r²SCAN predicts that a Ga atom (bonded to 4 O; 3.76 Å from the defect) at an O vacancy holding one H (charge +1; as H on metal; the missing O was bonded to 2 Ga and 1 Zn; nearest metals Ga at 1.7 Å, Ga at 2.2 Å, Zn at 2.7 Å, Ga at 2.9 Å and Ga at 3.5 Å) in a-InGaZnO (In:Ga:Zn = 1:4:1) (remark: such values missed their lab check; a learned potential made the glass; the sign means little, as η is near 1) has a gallium-71 quadrupolar coupling C_Q of 19.2 MHz and an electric field gradient asymmetry parameter of 0.93. LAK on r2SCAN geometries predicts that a Ga atom (bonded to 5 O at 1.86 to 2.00 Å) in a-Ga-Zn-O (cation ratio Ga:Zn = 5:1) (non-defective cell, melt-quench realization 4) (remark: such values missed their lab check; a learned potential made the glass) has a gallium-71 quadrupolar coupling C_Q of -14.7 MHz. HSE06 on r2SCAN geometries gives a Ga atom (bonded to 4 O; 3.54 Å from the defect) at interstitial H (charge -1; as a hydroxyl; nearest metals Zn at 2.4 Å, Ga at 2.4 Å, Ga at 2.4 Å, Zn at 2.5 Å and Ga at 2.6 Å) in a-Ga-Zn-O (cation ratio Ga:Zn = 2:1) (remark: such values missed their lab check; a learned potential made the glass; metals trap two of the electrons; includes a lasting rearrangement of the glass; the sign means little, as η is near 1) a gallium-71 quadrupolar coupling C_Q of 14.4 MHz. LAK on r2SCAN geometries predicts that a Ga atom (bonded to 4 O; 2.85 Å from the defect) at interstitial H (charge -1; as H on metal; nearest metals Ga at 1.5 Å, Ga at 2.7 Å, Ga at 2.8 Å, Ga at 2.9 Å and Ga at 3.1 Å) in a-In-Ga-O (cation ratio In:Ga = 1:5) (remark: such values missed their lab check; a learned potential made the glass; usually not the lowest form at this charge) has a gallium-71 quadrupolar coupling C_Q of 22.4 MHz.